At the DFT (PBEsol) level, a supported In_3 cluster on NH2- and NH-covered β-Si3N4(10-10) (4.5 and 4.5 per nm², respectively) (best structure from the search, no reaction with the substrate) (remark: the same calculation in r2SCAN+rVV10 missed its lab check; may include a change of the surface itself; the flat form isn't level) shows an energy to remove one atom from the cluster as an isolated adatom of 1.48 eV. According to RPBE, Re ad-cluster of 4 atoms on Al(111) (most stable structure found, including reactions with the surface) (remark: the same calculation in r2SCAN+rVV10 missed its lab check; includes a reaction with the surface; rests on an intact structure that is metastable against reacting with the surface) has an energy to remove one atom from the cluster as an isolated adatom of 6.27 eV.